Calculated properties

TASK predicts that an O vacancy near the interface of amorphous Al2O3 on amorphous InGaZn4O7 (0.1 Å into the amorphous Al2O3 from interface 1) (remark: one site in one model; one charge is only metastable; a nearby site is lower; a lower state of another sort isn't counted; a lower structure may be missing; the same calculation in HSE06 missed its lab check) has a (+2/+1) charge transition level above the VBM of amorphous InGaZn4O7 of 2.64 eV. DFT-HSE06 predicts that a V_O complex with 2 N replacing 2 neighboring O, near the a-HfO2/a-InGaZn4O7 interface (0.6 Å from interface 1 on the amorphous InGaZn4O7 side) (remark: one site in one model; one charge is only metastable; the glass itself may hold the carrier; the defect moves or rebonds away from this site; includes a wider rearrangement of the stack; this method missed its lab check) has a (+2/+1) charge transition level above the VBM of amorphous InGaZn4O7 of 3.10 eV.